Calculated properties

triclinic ReSeTe [P1̄], free-standing 2D crystal, 1 layer thick; r2SCAN+D3(BJ); ΔEf: -0.2 eV atom⁻¹
cubic Pd₃Sn₂S₂ [I2₁3], Sn-site Bi, 1/8 substitution; DFT (LDA); density of states within about 0.4 eV of the Fermi energy: 0.333 states/eV per atom
tetragonal ZrRh₅P [P4/mmm]; SG4; density of states within about 0.4 eV of the Fermi energy: 0.718 states/eV per atom
tetragonal NbSiSb [P4/nmm], (100)-oriented surface, film 7.3 angstroms in thickness; AM05; density of states within about 0.2 eV of the Fermi energy: 0.647 states/eV per atom
orthorhombic Cd₃S₂Te [Fdd2], S-site I (site 3 of 3), 1/8 substitution; DFT (LDA); computed widest band gap in the vicinity of the Fermi level: 0.410 eV; computed highest occupied to lowest unoccupied eigenvalue gap: 0.000 eV
tetragonal Cs₂ZnSnTe₄ [I4̄2m], (100)-oriented surface, film 4.5 angstroms in thickness; DFT (LDA) (remark: doubtful: it includes the strain energy of another functional's geometry); surface energy per unit area: 0.2 J m-2
laurionite-type BaHOI, Ba-site Y, 1/8 substitution; vdW-DF-C09 (remark: doubtful: it includes the strain energy of another functional's geometry); substitutional energy: 1.8 eV
monoclinic AuAsTe [Cm], (010)-oriented surface, film 6.0 angstroms in thickness; DFT (LDA); density of states within about 0.2 eV of the Fermi energy: 0.100 states/eV per atom
perovskite LaNiO₃ [R3̄c], Ni-site Al, 1/8 substitution; hybrid DFT (HSE06) (remark: doubtful: the cell isn't fully relaxed); density of states within about 0.4 eV of the Fermi energy: 0.052 states/eV per atom; degree of spin polarisation around EF: 100 %; total magnetization of the cell: 7 Bohr magnetons; largest atomic spin magnetic moment: 1.603 Bohr magnetons
orthorhombic Hf₅C₄N [Immm], (010)-oriented surface, film 9.2 angstroms in thickness; DFT (PBEsol); density of states within about 0.2 eV of the Fermi energy: 0.223 states/eV per atom
triclinic Ga₃AlAs₂Sb₂ [P1], neutral Ga vacancy (site 1 of 3), 32 atoms per supercell; DFT (PBEsol); computed highest occupied to lowest unoccupied eigenvalue gap: 0.000 eV
BaSiO3 [P212121], (001) surface, 12.4 Å film; PBEsol+D3; valence band maximum below the vacuum level: 4.6 eV